DFT-r2SCAN run on TiFeCo2Ir2Al2 [P-4m2] finished: cobalt electric field gradient (EFG) asymmetry parameter = 0.45, max. NQR freq. (Co) = 0.521 MHz, Ir-site V_zz = -5.15 ×10²¹ V/m², iridium electric field gradient (EFG) asymmetry parameter = 0.97
DFT-r2SCAN run on TaRuPdPt [Pmmm] finished: tantalum electric field gradient (EFG) asymmetry parameter = 0.12